Simulation summary

- wurtzite AlN (#186), B interstitial, +3 charge state, 1 × 10²⁰ defects per cm³, excluding scattering by free carriers, isotropic average: r2SCAN + T-matrix and Boltzmann transport (remark: this method missed its lab check on dopants that give free carriers; the defect's scattering is probably a little low) lattice thermal conductivity suppression (1 − κ$_{L}$/κ$_{L}$,0) at 300 K 61 %, Δ(1/κ) at 300 K 4.5 m K/kW
- gaseous WBr6⁺, doublet, rearranged, cation of: tungsten hexabromide: ωB97X-D3(BJ) d$_{min}$(W–Br) 2.336 angstrom